| compound | theory | remark | ledge-diffusion hop rate per path along the step bottom at 25 °C [s⁻¹] | ledge-diffusion hop rate per path along the step bottom at 100 °C [s⁻¹] | ledge-diffusion hop rate per path along the step bottom at 250 °C [s⁻¹] | ledge-diffusion hop rate per path along the step bottom at 400 °C [s⁻¹] |
|---|---|---|---|---|---|---|
| single Ir adatom at an Cu-substituted B-type step of Ir(111), with every second edge atom replaced by Cu | transition-state theory on r2SCAN+rVV10 | this method missed its lab check on barriers; the adatom is metastable, as it's lower once it enters or rearranges the surface; the added element's arrangement is assumed | 2.4 | 580 | 290000 | 9.3e+06 |